Simulation summary

According to r2SCAN, CaScAlSiO6 (C2, no. 5) has an elastic constant (C11) of 203 GPa, an elastic constant (C12) of 87.6 GPa, an elastic constant (C13) of 68.3 GPa, an elastic constant (C22) of 188 GPa, an elastic constant (C23) of 68.3 GPa and an elastic constant (C33) of 276 GPa.
According to r2SCAN+rVV10 and r2SCAN, In2S3 (Cmc21, no. 36) has an elastic constant (C11) of 97.7 GPa, an elastic constant (C12) of 24.8 GPa, an elastic constant (C13) of 39.4 GPa, an elastic constant (C22) of 41.0 GPa, an elastic constant (C23) of 12.9 GPa and an elastic constant (C33) of 123 GPa.
At the r2SCAN level, InNb3(PO4)6 (R3, no. 146) shows an elastic constant (C15) of 0.3 GPa.
According to r2SCAN+rVV10 and r2SCAN, AgAlTeSe (I212121, no. 24) has an elastic constant (C44) of 20.1 GPa, an elastic constant (C55) of 19.2 GPa and an elastic constant (C66) of 24.0 GPa.
According to r2SCAN and PBEsol+U, MnTiVSe2S2 (Cm) has an elastic constant (C44) of 38.9 GPa, an elastic constant (C55) of 33.2 GPa, an elastic constant (C66) of 43.2 GPa, an elastic constant (C15) of -2.8 GPa, an elastic constant (C25) of -2.1 GPa and an elastic constant (C35) of -9.2 GPa.
According to r2SCAN, CoSbS (P213) has an elastic constant (C11) of 269 GPa, an elastic constant (C12) of 44.3 GPa and an elastic constant (C44) of 81.7 GPa.
According to r2SCAN+U+rVV10 and HSE06, VMoO5 (Cm, no. 8) has an elastic constant (C11) of 254 GPa, an elastic constant (C12) of 96.6 GPa, an elastic constant (C13) of 81.9 GPa, an elastic constant (C22) of 268 GPa, an elastic constant (C23) of 60.3 GPa and an elastic constant (C33) of 82.2 GPa.
At the r2SCAN level, Ba2Nb2O7 (Cmc21, no. 36) shows an elastic constant (C11) of 271 GPa, an elastic constant (C12) of 49.0 GPa, an elastic constant (C13) of 110 GPa, an elastic constant (C22) of 115 GPa, an elastic constant (C23) of 6.5 GPa and an elastic constant (C33) of 104 GPa.